Compound & Symmetry & Theory & n(0) & Optical dielectric constant & Index of refraction n for 589 nm light & Long-wavelength Δn & Δn(589 nm) & Abbe number \\
\hline
tetragonal PuU3Rb4O12 & I4/mmm & r2SCAN+U shifted to the HSE06 gap & 2.05 & 4.22 & 2.12 & 0.003 & 0.005 & 21 \\